Q: What does transition-state theory on r2SCAN+rVV10 give for the reaction toluidine → C7H8N* + H* (by N-H scission, opening one of the surface's Si-O bonds; toluidine = p-toluidine) on non-crystalline SiO2 with 4.1 surface OH groups per square nanometer (in-plane cell area 1.45 nm², pressure of the gas 10 Pa) (remark: this method missed its lab check on sticking probabilities; one patch of a glass that a learned potential made; the product can fall back, so it assumes a further step that takes 1 s; the slab has a lower form; with estimated vibrations)?
A: The log10 of the net rate per site in s⁻¹, ignoring competing reactions (150 °C) is -11.5, the log10 of the net rate per site in s⁻¹, ignoring competing reactions (250 °C) is -12.2, the log10 of the net rate per site in s⁻¹, ignoring competing reactions (350 °C) is -12.7 and the log10 of the net rate per site in s⁻¹, ignoring competing reactions (450 °C) is -13.0.